Computed values

According to PBEsol on rescaled r2SCAN geometries (VASP), substitutional Sb on the As sublattice at an anti-phase boundary on (110) in gallium(III) arsenide (space group No. 216) (after in-plane rigid-body translation from the ideal structure, charge state 0, relative to the same site in the bulk) (remark: not checked against measurements; the reference site may not be converged) has a relative energy of the site adjacent to 1 As and 3 Ga atoms at a distance of 1.1 Å from the middle of the fault of -0.174 eV and an E_site at d = 3.0 Å from the fault center (next to 4 Ga) of 0.040 eV.